Calculations on C18H10Cl2N2O4 in P21/c (at 6 GPa) with r2SCAN+D3(BJ) yield a volumetric mass density of 2.158 g/cm³, a distance from nitrogen to the closest atom in its first coordination shell of 1.089 Å, a maximum first-shell N–neighbour separation r_max of 1.089 Å and a volumetric strain of -16.70 %. With vdW-DF2, we obtain for NbRe2S4Se2 in P3m1 a theoretical E_gap of 0.00 eV. With r2SCAN, we obtain for V2Ru in P-3m1 a cell volume per atom of 13.4 Å3/atom. With r2SCAN+rVV10, we obtain for RhMn3Ag2 in Amm2 (remark: not the ground state) a magnetic moment of 2.17 Bohr magnetons per atom.